| Formula | System | Functional | Remark | Reaction energy of filling the O vacancy (negative if favourable) (from ½F2, charge 0 when empty and +1 when filled, Fermi level at the conduction band minimum) [eV] | Reaction energy of filling the O vacancy (negative if favourable) (from ½F2, charge +2 when empty and +1 when filled, Fermi level at the conduction band minimum) [eV] |
|---|---|---|---|---|---|
| fluorine-on-oxygen substitutional defect in InGaZnO4 (amorphous, 270 K/ps cooling) | original local environment of the O site: 1 Ga at 1.83 Å, 1 Zn at 2.02 Å, 2 In at 2.14 and 2.21 Å | r2SCAN | a learned potential made the glass; not checked against measurements; one site in one model | -4.64 | -4.45 |